Calculated properties

Nb₃SnO₆ (P6₃/mcm) by r²SCAN → 5s orbital population per Sn atom (occupied states) 1.9, occupied Sn 5s band center relative to the Fermi level -5.18 eV, 5p orbital population per Sn atom (occupied states) 0.8, occupied Sn 5p band center relative to the Fermi level -5.15 eV, 4d orbital population per Nb atom (occupied states) 3.2, occupied Nb 4d band center relative to the Fermi level -3.31 eV
SnPu₂Tl₃Te₆ (C2/m) by r²SCAN+rVV10 → 5s orbital population per Sn atom (occupied states) 1.9, occupied Sn 5s band center relative to the Fermi level -5.45 eV, 5p orbital population per Sn atom (occupied states) 1.8, 5s orbital population per Te atom (occupied states) 1.7, occupied Te 5s band center relative to the Fermi level -10.61 eV, 5p orbital population per Te atom (occupied states) 4.3
C₁₀H₉BrN₂O₃ (P1̄) by r²SCAN+rVV10 → 2p orbital population per N atom (occupied states) 3.1, DOS-weighted average of E − E_VBM over occupied N 2p states -5.71 eV, 4p orbital population per Br atom (occupied states) 5.0, DOS-weighted average of E − E_VBM over occupied Br 4p states -2.59 eV
Zn₃CoHf₄ (P4/mmm) by r²SCAN → 5d orbital population per Hf atom (occupied states) 3.5, occupied Hf 5d band center relative to the Fermi level -2.07 eV, 3d orbital population per Co atom (occupied states) 7.7, occupied Co 3d band center relative to the Fermi level -2.52 eV, 3d orbital population per Zn atom (occupied states) 9.9, occupied Zn 3d band center relative to the Fermi level -7.40 eV
ZnRu₃Nb₂ (Cmmm) by r²SCAN → 4d orbital population per Nb atom (occupied states) 4.0, occupied Nb 4d band center relative to the Fermi level -3.58 eV, 4d orbital population per Ru atom (occupied states) 7.4, occupied Ru 4d band center relative to the Fermi level -3.06 eV, 3d orbital population per Zn atom (occupied states) 10, occupied Zn 3d band center relative to the Fermi level -7.27 eV
LiNd6O4(BO3)3F2 (C2/c) by r²SCAN → 2p orbital population per F atom (occupied states) 5.6, DOS-weighted average of E − E_VBM over occupied F 2p states -3.93 eV
Ni3Au3Te8 (R-3m) by r²SCAN+rVV10 → 3d orbital population per Ni atom (occupied states) 8.8, occupied Ni 3d band center relative to the Fermi level -2.55 eV, 5d orbital population per Au atom (occupied states) 9.6, occupied Au 5d band center relative to the Fermi level -4.91 eV, 5s orbital population per Te atom (occupied states) 1.9, occupied Te 5s band center relative to the Fermi level -11.96 eV
C16H12N2S2 (P21/m) by r²SCAN+rVV10 → 3p orbital population per S atom (occupied states) 3.9, DOS-weighted average of E − E_VBM over occupied S 3p states -3.13 eV
Pd₁₂Mn₃Ti (P4/mmm) by r²SCAN → 3d orbital population per Ti atom (occupied states) 2.6, occupied Ti 3d band center relative to the Fermi level -2.56 eV, 3d orbital population per Mn atom (occupied states) 5.4, occupied Mn 3d band center relative to the Fermi level -2.91 eV, 4d orbital population per Pd atom (occupied states) 9.3, occupied Pd 4d band center relative to the Fermi level -2.79 eV
ZrAs₂Te (Pm) by r²SCAN+rVV10 → 4d orbital population per Zr atom (occupied states) 3.0, DOS-weighted average of E − E_VBM over occupied Zr 4d states -2.29 eV, 4s orbital population per As atom (occupied states) 1.7, DOS-weighted average of E − E_VBM over occupied As 4s states -10.28 eV, 4p orbital population per As atom (occupied states) 3.3, DOS-weighted average of E − E_VBM over occupied As 4p states -2.99 eV
ULaRb₂Se₄ (P2/m) by r²SCAN+rVV10 → 4p orbital population per Rb atom (occupied states) 6.0, DOS-weighted average of E − E_VBM over occupied Rb 4p states -12.21 eV, 5d orbital population per La atom (occupied states) 1.8, 4f orbital population per La atom (occupied states) 0.2, DOS-weighted average of E − E_VBM over occupied La 4f states -2.67 eV, 6d orbital population per U atom (occupied states) 1.9
MgMnTeO6 (P-31c) by r²SCAN+U → 3d orbital population per Mn atom (occupied states) 4.8, DOS-weighted average of E − E_VBM over occupied Mn 3d states -3.77 eV, 5s orbital population per Te atom (occupied states) 0.7, DOS-weighted average of E − E_VBM over occupied Te 5s states -9.35 eV, 5p orbital population per Te atom (occupied states) 1.2, DOS-weighted average of E − E_VBM over occupied Te 5p states -5.44 eV